Computed values

Task: estimate the SevenNet-l3i5 (machine-learned potential) result for rock-salt InAs (Fm-3m, cubic) (+1.6% biaxial strain in the (111) plane, other dimensions held).
Answer: lowest q = 0 optical phonon frequency ν_opt (minus sign if imaginary) 27.84 cm⁻¹

Task: estimate the DFT-PBE result for ordered GaP0.5As0.25Sb0.25 (Pmm2, orthorhombic).
Answer: lowest q = 0 optical phonon frequency ν_opt (minus sign if imaginary) 60.01 cm⁻¹